Computed values

Compound & Symmetry & Case & Theory & Remark & Formation energy [eV] \\
\hline
Zn2GeSi2O8 & P-1 & neutral O vacancy (site 2 of 4), 26-atom cell, from the pure elements & DFT (PBEsol) & doubtful: it relaxed to a cell whose proportions differ from the given one's by over 8% & 4.78 \\
rhombohedral AgRh$_3$Ca$_2$O$_8$ & R3m & neutral V$_{\mathrm{Ca}}$ center (6-fold site), relative to the pure elements, supercell of 56 atoms & DFT (PBEsol) & doubtful & 6.72 \\
PtSe2Br2 & - & neutral Br vacancy in a sheet, 20-atom cell, from the pure elements & DFT (r2SCAN) & - & 1.40 \\
orthorhombic IrMoSi & Pnma & neutral V$_{\mathrm{Si}}$ center, relative to the pure elements, supercell of 24 atoms & hybrid DFT (HSE06) & doubtful: it includes the strain energy of another functional's geometry & 3.47 \\
MgAg2TiSe4 & I-4 & neutral Ti-on-Mg antisite, 32-atom cell, from the pure elements & MACE-MPA-0+D3(BJ) (machine-learned potential) & - & 0.73 \\
Ag2AuGaF6 & C2/m & neutral Cu interstitial, 30-atom cell, from the pure elements & DFT (r2SCAN) & - & 1.15 \\
orthorhombic Al$_2$Ga$_6$As$_7$Sb & Pmm2 & neutral V$_{\mathrm{Ga}}$ center (site 3 of 3), relative to the pure elements, supercell of 32 atoms & PET-OMat-S (machine-learned potential) & - & 2.65 \\
tetragonal Ru$_6$NbTa$_2$Ti$_3$ & I4/mmm & neutral Nb$_{\mathrm{Ta}}$ center, relative to the pure elements, supercell of 24 atoms & DFT (PBEsol) & - & 0.29 \\